DFT results

## the gas-phase reaction Si(OCH3)3(CH2CH2CH3) + Si(OH)3(Si(OH)3) → Si(OCH3)2(Si(OH)3)(CH2CH2CH3) + Si(OH)3(OCH3), second reactant: a molecular model of an oxygen vacancy, which is an Si-Si bond; surface modeled: silica
ωB97M-V//ωB97X-D3(BJ) results
ratio of the Eckart tunneling-corrected to the uncorrected rate constant for the highest TS at 100 °C: 1
ratio of the Eckart tunneling-corrected to the uncorrected rate constant for the highest TS at 200 °C: 1
ratio of the Eckart tunneling-corrected to the uncorrected rate constant for the highest TS at 300 °C: 1
ratio of the Eckart tunneling-corrected to the uncorrected rate constant for the highest TS at 400 °C: 1

## diamond cubic Si (Fd-3m), B on Si's site next to interstitial Cr, charge +1, spin 2, about Cs symmetry, nucleus: Si with 4 Si at 2.36 to 2.42 Å and 1 Cr at 2.82 Å, 2.82 Å from the atom with the most spin, mean of 2 alike
DFT-HSE06 results
∫(ρ↑ − ρ↓) dV over the atom's Voronoi cell: 0.037 electrons
site-projected net spin of s character (PAW sphere): 0.001 electrons
spin-up minus spin-down p occupation in the atom's PAW sphere: 0.007 electrons
d-orbital spin population in the atom's PAW sphere: 0.002 electrons

## beta-Si3N4, C_N–B_Si complex, charge +2, on the N site with 3 Si at 1.73 Å, atom: B with 3 N at 1.46 to 1.52 Å, part of the defect
DFT-r2SCAN results
ground-state q_Bader(B): 2.22 e

## diamond (C), H_i, defect charge -1, concentration 1e20 cm⁻³, carrier-phonon scattering not included
PBEsol (partly with r²SCAN force constants) + T-matrix and Boltzmann transport results
remark: the same calculation in r2SCAN missed its lab check on dopants that give free carriers; from a small supercell, whose images affect the defect strongly
avg. phonon-defect scattering rate (ΔIFC only, f = 4 THz): 0.16 ns⁻¹
avg. phonon-defect scattering rate (ΔIFC only, f = 6 THz): 0.86 ns⁻¹
avg. phonon-defect scattering rate (ΔIFC only, f = 8 THz): 3.1 ns⁻¹
avg. phonon-defect scattering rate (ΔIFC only, f = 12 THz): 25 ns⁻¹
avg. phonon-defect scattering rate (ΔIFC only, f = 16 THz): 85 ns⁻¹
avg. phonon-defect scattering rate (ΔIFC only, f = 24 THz): 50 ns⁻¹

## hydroxylated monoclinic HfO2(-111) surface (2.3 terminal OH/nm², 2.3 bridging OH/nm²), C atom (bonded to 2 H and 2 C; one of 2 alike) of intact adsorbed BuSH, adsorption density 0.76 nm⁻²
HSE06 ΔSCF on r²SCAN+rVV10 geometries results
remark: not checked against measurements
core-level C 1s binding-energy shift (relative to C bonded to 2 H and 2 C in gaseous BuSH, 1.52 and 1.53 Å from its heavy neighbours): -0.79 eV

## low-density a-InGaZnO4 (ρ = 5.53 g/cm³), O atom (bonded to 4 Zn; 3.17 Å from the defect) at an O vacancy holding two H (charge +2; as one H on metal and a hydroxyl; the missing O was bonded to 4 In; nearest metals In at 2.3 Å, In at 2.3 Å, In at 2.3 Å, In at 2.6 Å and Ga at 3.6 Å)
LAK on r²SCAN geometries results
remark: such values missed their lab check; a learned potential made the glass; the sign means little, as η is near 1
¹⁷O QCC (C_Q): -2.11 MHz

## Pca2_1 Hf0.5Zr0.5O2 (110) slab in vacuum (6 cation layers), c-axis polarization, alternating hafnium and zirconium planes, uncovered surfaces
r²SCAN+rVV10 results
remark: not checked against measurements; the k-mesh can miss a band edge
depth of the bulk conduction band minimum below the mean vacuum level of the two faces: 1.58 eV

## an isolated pair of neutral Zr and Sn atoms, lowest electronic state found, relative to the separate atoms
scalar-relativistic LDA results
remark: not checked against measurements
two-body interaction energy at 2.2 Å separation: -2.027 eV
two-body interaction energy at 2.4 Å separation: -3.108 eV